DFT results

r2SCAN+U+rVV10 gives MnMo₂I₈ [C2/m] a volume of 37.1 Å³ per atom.